{"compound": "AlTa4Ge", "space_group": "I422, No. 97", "method": "DFT (r2SCAN)", "lattice parameter a [angstrom]": 6.286, "c-axis lattice parameter [angstrom]": 5.114}